Relaxed structures from a DFT study of a Ga vacancy near the interface of SiO2 on the polar faces of GaN

They can include metastable forms and reference structures, such as a clean host or a free molecule. Learned potentials proposed many of the starting structures, and made any amorphous part.

A periodic cell (Ga78H6N75O73Si33, charge +3), relaxed in r2SCAN:
265
Lattice="11.4786 0 0 -0.4415 11.4701 0 0.483 -0.349 25.1699" pbc="T T T"
N 5.527 8.186 0.299
N 2.283 8.864 0.297
N 8.514 7.221 0.484
N 3.295 5.839 0.581
Ga 4.092 9.417 0.611
N 9.432 4.193 0.672
N 6.322 4.917 0.707
Ga 5.133 6.333 0.702
N 0.162 6.508 0.666
N 1.977 0.49 0.842
N 1.101 3.523 0.833
N 10.751 9.596 0.842
N 7.765 10.486 0.765
N 10.408 1.231 0.892
N 7.222 1.938 0.874
N 4.145 2.714 0.934
N 4.573 11.057 1.106
Ga 8.092 5.463 1.232
Ga 1.915 7.1 1.181
Ga 11.18 4.764 1.319
Ga 10.3 7.768 1.253
Ga 7.262 8.654 1.276
Ga 1.073 10.134 1.302
Ga 6.773 0.126 1.427
Ga 9.027 2.438 1.403
Ga 2.864 4.073 1.358
Ga 3.744 0.893 1.497
Ga 0.651 1.744 1.489
Ga 5.909 3.214 1.481
Ga 9.501 10.944 1.49
N 7.322 8.605 3.148
N 8.123 5.532 3.227
N 1.94 7.09 3.197
N 10.313 7.805 3.237
N 2.869 4.063 3.323
N 11.213 4.756 3.29
N 1.11 10.107 3.273
N 6.821 0.158 3.393
N 0.656 1.718 3.414
N 9 2.477 3.366
N 5.908 3.225 3.408
N 9.479 10.903 3.409
N 3.73 0.918 3.457
Ga 0.11 6.552 3.909
Ga 8.496 7.354 3.883
N 4.315 9.074 3.878
Ga 10.768 9.581 3.942
Ga 7.675 10.292 3.942
Ga 1.952 0.416 4.031
Ga 10.341 1.21 4.027
Ga 7.269 1.903 4.032
Ga 1.048 3.502 3.993
Ga 9.468 4.258 3.96
Ga 2.281 8.805 4.007
Ga 4.133 2.726 4.055
Ga 6.612 4.827 4.082
Ga 3.02 5.799 4.061
Ga 4.655 11.123 4.077
N 4.738 8.055 4.505
N 5.29 8.132 5.785
N 1.018 3.512 5.921
N 9.386 4.298 5.905
N 6.316 5.058 5.922
N 3.216 5.812 5.929
N 0.14 6.567 5.874
N 8.492 7.328 5.868
N 2.318 8.89 5.944
N 10.751 9.604 5.897
N 7.64 10.379 5.914
N 1.897 0.429 5.966
N 10.3 1.218 5.971
N 7.191 1.982 5.958
N 4.09 2.769 5.984
N 4.558 11.193 6.021
Ga 10.27 7.841 6.545
Ga 6.786 0.191 6.622
Ga 3.643 0.972 6.62
Ga 0.595 1.723 6.607
Ga 8.961 2.504 6.569
Ga 5.866 3.244 6.618
Ga 2.745 4.024 6.62
Ga 11.165 4.775 6.558
Ga 8.093 5.576 6.625
Ga 4.979 6.297 6.589
Ga 1.883 7.104 6.583
Ga 7.239 8.627 6.553
Ga 0.982 10.146 6.64
Ga 9.422 10.873 6.559
Ga 4.04 9.466 6.673
N 8.923 2.492 8.486
N 5.844 3.272 8.538
N 2.712 4.052 8.534
N 11.141 4.752 8.491
N 4.986 6.318 8.524
N 1.917 7.085 8.481
N 10.253 7.832 8.493
N 7.17 8.589 8.506
N 9.428 10.847 8.505
N 6.769 0.184 8.561
N 3.633 0.95 8.555
N 0.603 1.711 8.553
N 8.031 5.544 8.566
N 4.115 9.358 8.589
N 1.005 10.133 8.598
Ga 10.265 1.207 9.058
Ga 4.045 2.772 9.123
Ga 0.139 6.555 9.053
Ga 7.172 1.989 9.184
Ga 0.966 3.497 9.243
Ga 9.374 4.252 9.169
Ga 3.209 5.812 9.222
Ga 8.503 7.322 9.22
Ga 5.451 8.066 9.249
Ga 2.316 8.835 9.211
Ga 10.731 9.576 9.248
Ga 7.669 10.377 9.197
Ga 4.546 11.188 9.182
Ga 1.899 0.439 9.291
Ga 6.262 5.027 9.281
N 10.223 1.21 10.93
N 0.207 6.55 10.914
N 3.975 2.797 10.991
N 7.114 1.986 11.121
N 9.346 4.23 11.097
N 3.221 5.801 11.128
N 2.368 8.828 11.141
N 7.725 10.388 11.138
N 4.523 11.186 11.141
N 8.495 7.296 11.191
N 1.917 0.433 11.339
N 0.89 3.46 11.25
N 6.201 4.993 11.278
N 5.47 8.078 11.251
N 10.771 9.508 11.267
Ga 4.122 9.38 11.541
Ga 6.79 0.187 11.748
Ga 8.912 2.442 11.718
Ga 11.092 4.868 11.664
Ga 10.331 7.619 11.721
Ga 9.52 10.928 11.719
Ga 3.74 1.082 11.802
Ga 0.419 1.598 11.753
Ga 5.708 3.149 11.769
Ga 2.709 4.037 11.84
Ga 8.007 5.476 11.804
Ga 1.885 7.024 11.837
Ga 7.258 8.641 11.921
Ga 4.895 6.296 12.02
Ga 1.069 10.054 11.964
O 10.605 6.035 13.116
O 10.913 0.309 13.227
O 4.859 2.028 13.224
H 1.683 6.905 13.341
H 2.734 4 13.361
O 8.891 1.967 13.466
O 6.153 11.273 13.471
O 8.155 5.295 13.586
O 7.384 8.927 13.715
O 1.394 9.677 13.691
O 4.734 6.39 13.839
Si 9.775 0.907 14.3
Si 9.568 5.555 14.3
Si 7.026 10.337 14.445
Si 4.903 2.386 14.838
O 8.439 11.112 14.809
O 6.014 3.584 14.928
O 3.505 10.578 14.918
O 10.07 4.221 15.045
O 3.072 8.022 15.047
Si 2.32 9.45 14.976
Si 3.883 6.629 15.201
O 3.434 2.849 15.321
O 9.572 6.798 15.338
O 2.792 5.423 15.41
O 10.54 1.649 15.51
O 6.044 10.208 15.749
O 5.368 1.151 15.754
O 0.918 3.487 15.773
Si 10.833 3.168 16.006
Si 2.452 3.952 15.992
Si 4.661 11.035 15.968
O 7.359 5.714 16.102
Si 6.734 4.205 16.244
O 1.454 9.633 16.317
Si 8.466 6.855 16.502
O 4.765 6.714 16.605
O 8.072 8.426 16.718
O 7.821 3.143 16.804
O 10.387 9.785 16.871
O 5.579 4.354 17.374
Si 0.402 9.583 17.503
Si 8.924 9.554 17.51
O 4.083 10.79 17.466
O 10.277 3.249 17.551
O 2.651 3.956 17.578
O 8.037 10.892 17.769
Si 5.225 5.848 17.92
O 9.074 6.4 17.936
Si 8.756 3.092 18.135
O 0.496 8.163 18.301
O 0.728 10.814 18.53
O 6.558 6.343 18.762
Si 4.706 -0.185 18.99
Si 7.859 0.238 19.014
O 8.503 1.708 18.971
Si 2.698 4.769 18.954
O 4.019 5.717 18.987
O 9.259 9.111 19.048
O 6.282 0.194 19.108
O 1.401 5.732 19.117
Si 8.091 5.88 19.12
O 8.304 4.269 19.166
O 3.867 1.161 19.306
Si 0.964 7.226 19.536
O 3.844 10.045 19.98
Si 1.008 -0.181 20.068
O 2.772 3.608 20.07
O 2.248 7.917 20.245
O 1.536 1.311 20.391
Si 3.004 2.046 20.371
Si 9.32 10.003 20.384
O 8.571 6.531 20.524
O 7.845 10.837 20.471
O 10.46 11.135 20.453
O 11.212 7.074 20.602
Si 2.713 9.316 20.89
O 1.414 10.281 21.011
Si 9.781 7.283 21.284
O 9.444 8.873 21.505
O 5.614 0.192 21.766
O 3.832 2.077 21.771
Ga 6.508 10.557 22.083
O 3.157 8.994 22.444
O 5.981 8.885 22.615
Si 4.929 1.312 22.68
O 9.789 6.726 22.84
O 2.378 5.196 23.41
O 0.999 7.683 23.436
O 6.068 2.153 23.488
O 5.011 4.49 23.506
O 11.139 4.53 23.519
O 7.141 6.547 23.483
O 7.457 11.127 23.497
O 9.883 2.167 23.612
O 8.415 4.305 23.577
O 4.468 6.959 23.55
Si 5.942 7.661 23.606
Si 2.141 8.753 23.693
O 3.964 0.588 23.832
O 1.325 1.281 23.763
Ga 6.678 3.866 23.803
Ga 0.749 5.921 23.848
O 8.387 8.65 23.849
O 10.04 10.664 23.82
Si 3.842 5.477 23.892
Si 8.651 7.067 23.926
O 1.487 10.224 23.885
Si 9.862 3.713 24.014
Ga 11.044 0.897 24.087
Si 2.444 0.246 24.24
Si 8.553 10.21 24.195
H 7.658 1.526 25.019
H 1.574 3.078 24.981
H 11.178 9.381 24.996
H 4.716 2.289 25.087

A periodic cell (Ga78H6N75O73Si33, charge +2, net moment 1 μB), relaxed in r2SCAN:
265
Lattice="11.4786 0 0 -0.4415 11.4701 0 0.483 -0.349 25.1699" pbc="T T T"
N 2.27 8.851 0.304
N 8.461 7.226 0.474
Ga 4.112 9.4 0.471
N 4.625 11.211 0.58
N 9.382 4.195 0.69
N 6.251 4.888 0.719
N 3.216 5.746 0.684
N 0.117 6.494 0.692
N 5.427 7.961 0.659
N 1.906 0.461 0.833
N 1.017 3.473 0.847
N 10.723 9.569 0.842
N 7.722 10.373 0.809
N 10.323 1.191 0.906
N 7.209 1.937 0.907
N 4.116 2.74 0.975
Ga 8.011 5.449 1.241
Ga 1.887 7.063 1.204
Ga 10.249 7.738 1.249
Ga 3.723 0.906 1.338
Ga 11.126 4.748 1.336
Ga 7.186 8.554 1.341
Ga 1.05 10.093 1.279
Ga 6.784 0.126 1.387
Ga 8.995 2.447 1.428
Ga 2.765 4.018 1.431
Ga 4.99 6.202 1.396
Ga 0.572 1.707 1.491
Ga 5.891 3.211 1.533
Ga 9.454 10.896 1.493
N 8.065 5.504 3.247
N 1.912 7.041 3.224
N 10.272 7.768 3.25
N 7.3 8.587 3.225
N 3.696 0.875 3.338
N 11.154 4.717 3.308
N 4.953 6.173 3.28
N 1.07 10.068 3.266
N 6.79 0.13 3.353
N 0.606 1.669 3.418
N 8.979 2.449 3.389
N 2.753 3.971 3.373
N 9.442 10.867 3.423
N 5.888 3.193 3.453
N 4.321 9.114 3.509
Ga 3.252 5.769 3.935
Ga 0.108 6.501 3.892
Ga 8.469 7.283 3.907
Ga 10.728 9.537 3.932
Ga 1.922 0.381 3.981
Ga 10.308 1.181 4.024
Ga 7.234 1.939 4.013
Ga 4.094 2.721 3.999
Ga 0.999 3.471 3.994
Ga 9.376 4.261 3.955
Ga 6.305 5.054 3.96
N 5.071 8.398 4.008
Ga 2.165 8.731 4.015
Ga 7.658 10.281 3.96
Ga 4.639 11.301 4.067
N 1.909 0.375 5.934
N 1.001 3.462 5.931
N 9.373 4.255 5.916
N 6.31 5.028 5.935
N 3.237 5.775 5.904
N 0.14 6.521 5.876
N 8.492 7.28 5.904
N 2.373 8.818 5.921
N 10.767 9.555 5.898
N 7.634 10.32 5.936
N 10.296 1.167 5.976
N 7.187 1.915 5.955
N 4.088 2.691 5.958
N 4.569 11.081 5.967
Ga 11.15 4.727 6.546
Ga 10.291 7.787 6.545
Ga 6.795 0.141 6.623
Ga 3.64 0.913 6.604
Ga 0.6 1.676 6.587
Ga 8.956 2.462 6.555
Ga 5.871 3.21 6.571
Ga 2.744 3.978 6.575
Ga 8.064 5.51 6.615
Ga 1.903 7.014 6.551
Ga 1.006 10.098 6.623
Ga 9.444 10.831 6.561
Ga 4.952 6.142 6.664
Ga 7.335 8.587 6.666
Ga 4.073 9.355 6.669
N 3.652 0.899 8.535
N 0.619 1.664 8.538
N 8.931 2.451 8.478
N 5.853 3.231 8.514
N 2.725 4.01 8.511
N 11.15 4.712 8.486
N 1.934 7.045 8.461
N 10.268 7.796 8.496
N 9.444 10.806 8.506
N 6.775 0.138 8.558
N 8.04 5.506 8.574
N 4.992 6.272 8.578
N 7.206 8.557 8.579
N 4.134 9.316 8.587
N 1.025 10.089 8.581
Ga 10.28 1.173 9.044
Ga 0.157 6.514 9.032
Ga 4.059 2.733 9.098
Ga 7.178 1.956 9.166
Ga 0.979 3.455 9.22
Ga 9.385 4.215 9.157
Ga 3.201 5.764 9.227
Ga 8.534 7.265 9.243
Ga 2.327 8.786 9.199
Ga 10.749 9.537 9.245
Ga 7.693 10.358 9.221
Ga 4.559 11.148 9.185
Ga 1.914 0.401 9.277
Ga 6.287 4.971 9.286
Ga 5.468 8.026 9.262
N 10.24 1.181 10.914
N 0.232 6.523 10.89
N 3.994 2.761 10.972
N 7.132 1.958 11.104
N 9.365 4.204 11.089
N 3.231 5.765 11.134
N 2.387 8.797 11.128
N 7.751 10.366 11.15
N 4.542 11.152 11.143
N 0.904 3.428 11.233
N 8.518 7.267 11.2
N 1.938 0.41 11.312
N 6.222 4.955 11.277
N 5.49 8.053 11.254
N 10.795 9.483 11.27
Ga 11.112 4.844 11.64
Ga 4.137 9.346 11.551
Ga 6.812 0.166 11.744
Ga 8.931 2.415 11.697
Ga 10.359 7.588 11.722
Ga 9.549 10.909 11.721
Ga 3.758 1.055 11.793
Ga 0.434 1.57 11.753
Ga 5.726 3.118 11.766
Ga 2.722 3.994 11.827
Ga 8.026 5.445 11.802
Ga 1.896 6.997 11.828
Ga 7.282 8.613 11.925
Ga 1.097 10.038 11.947
Ga 4.919 6.264 12
O 10.623 6.056 13.074
O 10.974 0.338 13.208
O 4.894 2.029 13.218
H 2.742 3.93 13.347
H 1.671 6.926 13.332
O 8.925 1.966 13.448
O 6.197 11.266 13.466
O 8.183 5.301 13.583
O 7.418 8.912 13.711
O 1.462 9.76 13.678
O 4.807 6.387 13.81
Si 9.824 0.922 14.285
Si 9.604 5.578 14.274
Si 7.08 10.331 14.435
Si 4.967 2.419 14.831
O 8.509 11.099 14.751
O 6.057 3.64 14.874
O 3.149 8.072 14.921
O 3.565 10.636 14.932
O 10.153 4.236 14.954
Si 2.39 9.499 14.958
Si 3.927 6.67 15.144
O 3.507 2.893 15.326
O 2.824 5.47 15.319
O 9.629 6.824 15.3
O 10.576 1.675 15.493
O 5.452 1.19 15.744
O 0.984 3.492 15.688
O 6.103 10.222 15.734
Si 2.497 4.007 15.934
Si 10.896 3.204 15.953
O 7.365 5.848 16.037
Si 4.739 11.073 15.975
Si 6.774 4.319 16.171
O 1.538 9.61 16.308
Si 8.511 6.951 16.453
O 4.777 6.787 16.555
O 8.175 8.53 16.65
O 7.905 3.301 16.704
O 10.477 9.894 16.818
O 5.616 4.441 17.304
O 10.348 3.364 17.483
O 2.649 4.085 17.516
Si 0.463 9.611 17.485
Si 9.007 9.666 17.472
O 4.2 10.81 17.473
O 8.087 10.984 17.667
Si 5.259 5.929 17.87
O 9.103 6.484 17.884
Si 8.815 3.208 18.054
O 0.484 8.169 18.245
O 0.859 10.804 18.527
O 6.587 6.428 18.704
O 8.565 1.822 18.828
Si 2.727 4.865 18.909
O 4.047 5.812 18.929
Si 4.849 -0.16 18.998
Si 7.983 0.325 18.977
O 9.379 9.216 18.993
O 6.391 0.295 19.123
O 8.347 4.365 19.1
O 1.427 5.8 19.14
Si 8.122 5.972 19.073
O 3.956 1.171 19.265
Si 0.965 7.3 19.525
O 2.85 3.67 19.97
O 4.004 10.061 19.984
Si 1.152 -0.13 20.053
O 2.252 8.045 20.159
O 1.613 1.402 20.291
Si 3.085 2.11 20.269
Si 9.405 10.119 20.345
O 8.103 11.07 20.325
O 8.586 6.625 20.472
O 10.655 11.13 20.498
O 11.225 7.152 20.608
Si 2.831 9.371 20.871
O 1.64 10.45 21.032
Si 9.775 7.383 21.267
O 9.461 8.964 21.465
O 3.924 2.207 21.653
O 5.329 0.043 22.248
O 3.187 8.896 22.407
Si 4.809 1.482 22.757
O 9.709 6.79 22.814
O 1.005 7.664 23.448
O 6.069 2.161 23.546
O 4.887 4.344 23.54
O 11.056 4.564 23.522
O 2.315 5.081 23.524
O 7.022 6.566 23.533
O 9.761 2.197 23.636
O 8.355 4.383 23.61
O 7.883 -0.238 23.692
O 1.127 1.235 23.748
O 4.361 6.824 23.7
Si 2.171 8.72 23.666
Ga 5.702 10.851 23.678
O 8.22 8.648 23.782
O 5.472 9.026 23.764
O 1.582 10.229 23.823
O 9.973 10.608 23.845
O 3.714 1.011 23.928
Ga 0.728 5.9 23.878
Si 8.562 7.073 23.907
Si 9.784 3.747 24.028
Ga 6.607 3.939 23.95
Ga 10.867 0.878 24.091
Si 3.778 5.34 24.055
Si 5.789 7.474 24.052
Si 2.309 0.293 24.233
Si 8.487 10.16 24.22
H 1.507 3.062 24.992
H 11.138 9.347 24.995
H 7.673 1.569 25.051
H 4.674 2.414 25.128

A periodic cell (Ga78H6N75O73Si33, charge +1, net moment 4 μB), relaxed in r2SCAN:
265
Lattice="11.4786 0 0 -0.4415 11.4701 0 0.483 -0.349 25.1699" pbc="T T T"
N 2.276 8.849 0.397
N 8.457 7.201 0.485
N 4.586 11.146 0.592
N 9.366 4.189 0.701
N 3.217 5.727 0.742
N 0.112 6.485 0.709
N 1.873 0.461 0.828
N 0.991 3.468 0.84
N 6.226 4.886 0.763
N 5.387 7.955 0.764
N 10.689 9.563 0.816
N 7.701 10.36 0.811
N 10.299 1.188 0.892
N 7.189 1.922 0.885
N 4.092 2.726 0.953
Ga 4.051 9.364 1.053
Ga 7.996 5.44 1.249
Ga 1.874 7.063 1.245
Ga 10.245 7.734 1.245
Ga 3.695 0.893 1.333
Ga 7.19 8.543 1.273
Ga 1.006 10.095 1.291
Ga 6.751 0.114 1.377
Ga 8.968 2.434 1.423
Ga 2.739 3.988 1.435
Ga 11.11 4.744 1.351
Ga 0.547 1.703 1.485
Ga 5.866 3.173 1.51
Ga 4.968 6.152 1.528
Ga 9.433 10.892 1.479
N 8.005 5.506 3.249
N 1.947 7.044 3.234
N 10.283 7.764 3.241
N 7.495 8.613 3.179
N 4.009 9.379 3.16
N 6.74 0.123 3.34
N 3.653 0.898 3.317
N 11.126 4.727 3.311
N 0.991 10.084 3.26
N 0.575 1.689 3.407
N 8.94 2.444 3.378
N 5.849 3.178 3.425
N 2.756 3.987 3.364
N 9.41 10.865 3.408
N 4.806 8.473 3.671
Ga 6.227 5.019 3.924
Ga 3.335 5.782 3.886
Ga 0.149 6.504 3.901
Ga 10.716 9.547 3.943
Ga 1.89 0.386 3.965
Ga 10.286 1.188 4.021
Ga 7.189 1.915 4.01
Ga 4.062 2.688 3.994
Ga 0.988 3.486 3.993
Ga 9.349 4.243 3.959
Ga 8.548 7.22 3.962
Ga 2.242 8.809 3.95
Ga 7.63 10.357 3.999
Ga 4.543 11.169 3.986
N 3.262 5.772 5.847
N 1.891 0.383 5.915
N 7.172 1.914 5.941
N 4.073 2.693 5.941
N 0.996 3.468 5.921
N 9.364 4.25 5.906
N 6.29 5.011 5.883
N 0.147 6.521 5.868
N 8.523 7.273 5.906
N 2.348 8.838 5.884
N 10.746 9.56 5.895
N 7.639 10.333 5.936
N 4.543 11.096 5.922
N 10.287 1.171 5.964
N 5.452 8.043 6.275
Ga 8.938 2.455 6.543
Ga 5.855 3.214 6.545
Ga 2.751 4 6.54
Ga 11.146 4.734 6.532
Ga 1.928 7.033 6.495
Ga 10.294 7.789 6.543
Ga 6.756 0.132 6.59
Ga 3.64 0.903 6.568
Ga 0.594 1.68 6.571
Ga 8.045 5.508 6.588
Ga 4.98 6.22 6.62
Ga 7.262 8.565 6.617
Ga 4.084 9.343 6.598
Ga 1.006 10.09 6.589
Ga 9.426 10.832 6.557
N 1.943 7.042 8.421
N 6.766 0.136 8.536
N 3.645 0.903 8.51
N 0.612 1.668 8.521
N 8.924 2.452 8.464
N 5.849 3.229 8.491
N 2.722 4.015 8.482
N 11.143 4.714 8.47
N 8.03 5.506 8.549
N 10.273 7.795 8.49
N 9.441 10.812 8.5
N 4.99 6.254 8.573
N 7.224 8.562 8.574
N 4.121 9.325 8.57
N 1.018 10.09 8.557
Ga 10.274 1.175 9.026
Ga 0.17 6.518 9.002
Ga 7.167 1.95 9.14
Ga 4.053 2.733 9.066
Ga 9.376 4.219 9.133
Ga 1.91 0.398 9.243
Ga 0.98 3.459 9.189
Ga 3.211 5.766 9.199
Ga 8.528 7.273 9.219
Ga 5.468 8.027 9.217
Ga 2.333 8.79 9.16
Ga 10.75 9.54 9.223
Ga 7.686 10.35 9.196
Ga 4.546 11.14 9.153
Ga 6.274 4.972 9.264
N 10.237 1.184 10.899
N 3.992 2.762 10.948
N 0.234 6.522 10.864
N 7.128 1.957 11.084
N 9.361 4.205 11.067
N 3.226 5.763 11.115
N 2.377 8.796 11.102
N 7.748 10.371 11.134
N 4.539 11.153 11.125
N 0.905 3.429 11.207
N 8.518 7.265 11.187
N 5.49 8.051 11.233
N 1.934 0.408 11.289
N 6.223 4.951 11.263
N 10.795 9.485 11.255
Ga 4.133 9.341 11.501
Ga 11.111 4.842 11.606
Ga 6.806 0.164 11.72
Ga 0.436 1.573 11.72
Ga 8.926 2.416 11.674
Ga 5.723 3.117 11.741
Ga 10.359 7.59 11.687
Ga 9.546 10.91 11.697
Ga 3.753 1.053 11.758
Ga 2.72 3.995 11.804
Ga 8.024 5.446 11.782
Ga 1.896 6.998 11.802
Ga 7.278 8.615 11.899
Ga 1.099 10.036 11.928
Ga 4.919 6.266 11.968
O 10.636 6.045 13.053
O 10.977 0.339 13.19
O 4.887 2.039 13.206
H 2.732 3.923 13.326
H 1.672 6.931 13.308
O 8.94 1.984 13.434
O 6.652 -0.168 13.456
O 8.191 5.297 13.566
O 7.412 8.93 13.69
O 1.473 9.776 13.669
O 4.812 6.367 13.788
Si 9.614 5.577 14.248
Si 9.833 0.929 14.262
Si 7.086 10.35 14.413
O 8.517 11.111 14.741
Si 4.971 2.425 14.814
O 6.07 3.638 14.859
O 3.175 8.08 14.889
Si 2.401 9.5 14.944
O 3.566 10.645 14.947
O 10.155 4.244 14.954
Si 3.94 6.672 15.117
O 3.52 2.911 15.328
O 2.825 5.486 15.317
O 9.637 6.83 15.272
O 10.587 1.679 15.476
O 5.449 1.2 15.741
O 0.991 3.498 15.675
O 6.117 10.237 15.721
Si 10.904 3.206 15.937
Si 2.501 4.021 15.927
O 7.379 5.847 16.022
Si 4.751 11.08 15.974
Si 6.786 4.319 16.152
O 1.558 9.571 16.307
Si 8.529 6.95 16.432
O 4.792 6.793 16.53
O 8.2 8.529 16.646
O 7.913 3.3 16.693
O 10.513 9.879 16.842
O 5.626 4.446 17.284
O 10.359 3.36 17.472
O 2.633 4.103 17.513
Si 0.503 9.592 17.502
Si 9.035 9.656 17.478
O 4.233 10.804 17.48
O 8.122 10.979 17.67
Si 5.274 5.937 17.844
O 9.124 6.474 17.86
Si 8.826 3.207 18.04
O 0.523 8.161 18.283
O 0.916 10.787 18.536
O 6.605 6.434 18.675
O 8.579 1.823 18.819
Si 2.753 4.866 18.912
O 4.067 5.822 18.907
Si 4.884 -0.179 19.009
Si 8.017 0.32 18.98
Si 8.137 5.973 19.049
O 9.392 9.201 19.001
O 6.426 0.274 19.134
O 8.357 4.365 19.084
O 1.46 5.798 19.194
O 3.994 1.155 19.273
Si 0.991 7.297 19.574
O 2.912 3.662 19.959
O 4.038 10.043 19.993
Si 1.2 -0.138 20.06
O 2.265 8.05 20.226
O 1.645 1.405 20.276
Si 3.126 2.1 20.273
O 8.155 11.081 20.329
O 8.594 6.627 20.447
Si 9.438 10.107 20.351
O 10.704 11.099 20.495
O 11.233 7.136 20.635
Si 2.876 9.376 20.918
O 1.699 10.476 21.057
Si 9.771 7.367 21.275
O 9.477 8.951 21.471
O 3.956 2.19 21.66
O 5.342 0.024 22.308
O 3.252 8.92 22.449
Si 4.826 1.465 22.785
O 9.662 6.744 22.801
O 4.902 4.426 23.519
O 11.051 4.579 23.539
O 1.108 7.632 23.474
O 6.049 2.207 23.568
O 9.757 2.218 23.623
O 8.348 4.41 23.649
O 2.318 5.015 23.603
O 5.674 8.955 23.588
O 1.11 1.192 23.717
O 6.969 6.548 23.661
Si 2.266 8.697 23.733
O 7.8 -0.252 23.751
O 4.276 6.872 23.811
O 8.299 8.623 23.808
O 9.919 10.635 23.814
Ga 5.611 10.729 23.758
O 3.695 1.014 23.934
Ga 0.75 5.89 23.91
Si 8.532 7.037 23.914
O 1.618 10.193 23.851
Si 9.781 3.759 24.044
Ga 6.591 3.98 23.961
Ga 10.847 0.884 24.081
Si 3.775 5.351 24.111
Si 5.727 7.5 24.138
Si 2.299 0.272 24.231
Si 8.445 10.159 24.209
H 7.646 1.541 25.028
H 1.489 3.072 24.985
H 11.11 9.334 24.969
H 4.647 2.403 25.107
